Simulation summary

According to PBEsol on HSE06 geometries, the (Ge_Al–S_N) defect complex in w-aluminum nitride (charge -1, spin 1/2, about Cs symmetry, nucleus: N with 4 Al at 1.86 to 1.91 Å, 3.16 Å from the atom with the most spin) has an isotropic ¹⁴N hfcc of 18.9 MHz, a ¹⁴N anisotropic hyperfine constant b (A∥ = a + 2b) of 1.35 MHz, a ¹⁴N nuclear quadrupole coupling constant of -0.23 MHz and a Voronoi spin population of the atom of 0.040 electrons. At the DD-PBE0 on HSE06 geometries level, Ru_Ga in wurtzite gallium nitride (P63mc, hexagonal) (charge -1, spin 2, about Cs symmetry, nucleus: N with 3 Ga at 1.89 to 1.91 Å and 1 Ru at 2.16 Å, 2.16 Å from the atom with the most spin) (remark: the ground state is unsure) shows an isotropic ¹⁴N hfcc of 5.01 MHz, a ¹⁴N anisotropic hyperfine constant b (A∥ = a + 2b) of 0.84 MHz, a ¹⁴N nuclear quadrupole coupling constant of -0.88 MHz and a Voronoi spin population of the atom of 0.161 electrons. At the HSE06 level, Mg on B's site next to Mg on B's site in BN (F-43m) (charge 0, spin 1, about C2v symmetry, nucleus: N with 3 B at 1.50 to 1.51 Å and 1 Mg at 1.81 Å, 3.05 Å from the atom with the most spin, mean of 4 alike) (remark: probably depends on the cell's size) shows an isotropic ¹⁴N hfcc of 1.76 MHz, a ¹⁴N anisotropic hyperfine constant b (A∥ = a + 2b) of 2.27 MHz, a ¹⁴N nuclear quadrupole coupling constant of -2.53 MHz, an asymmetry parameter of the electric-field-gradient (EFG) tensor of 0.02, a Voronoi spin population of the atom of 0.081 electrons and a site-projected net spin of s character (PAW sphere) of 0.003 electrons.